[r2SCAN+SOC] MAX-phase Ti₂GaC, Cl_C defect, 1 of 8 replaced: density of states N(E) averaged over approximately E_F ± 0.4 eV = 0.413 states/eV per atom
[DFT-HSE06] Nb₆WPd in I4/mmm (remark: doubtful: it includes the strain energy of another functional's geometry): formation energy per atom = -0.1 eV per atom
[AK13] LiAgAl₂S₄ in I-4: mean electronic dielectric constant ε_∞ = 4.040, orientationally averaged refractive index in the long-wavelength limit = 2.010, birefringence Δn (n_e − n_o) = -0.023
[r2SCAN+SOC] ScAl₂Si in P4/mmm, Sn_Al defect, 1 of 16 replaced: substitution energy E_sub = 0.5 eV
[vdW-DF-C09] Ir₂CuZn₅ in I4/mmm, neutral V_Zn defect (next to 4 Ir and 8 Zn), relative to the pure elements, supercell of 32 atoms (remark: doubtful: it includes the strain energy of another functional's geometry): E_form = 1.7 eV
[DFT-PBEsol] Sc₂S₂Te(010) slab in Immm, film thickness 10.1 Å: CBM depth below vacuum = 4.3 eV
[r2SCAN+rVV10+SOC] Cs₂CdPb in Cmcm (remark: doubtful: it includes the strain energy of another functional's geometry): formation energy per atom = -0.3 eV per atom
[HISS] In₃Ga₂As₃Sb₂(100) slab in Imm2, film thickness 8.6 Å: ionisation energy = 5.2 eV
[DFT-r2SCAN] ScZrIn(100) slab in I4mm, film thickness 6.6 Å: density of states N(E) averaged over approximately E_F ± 0.2 eV = 1.292 states/eV per atom
[DFT (LDA)] Sb₄Se₃Te₃, 2D sheet (remark: doubtful): CBM depth below vacuum = 5.0 eV
[DFT-PBEsol] Al6AsP5 in Cm, Si substituting for P (site 2 of 3), 1 in 15: calculated widest DOS gap near the Fermi level E_F = 1.087 eV, calculated occupied-unoccupied gap = 0.000 eV
[DFT-HSE06] Li₃Ta₂NbCo₃Al₃ in Imm2: calculated band gap E_g = 1.3 eV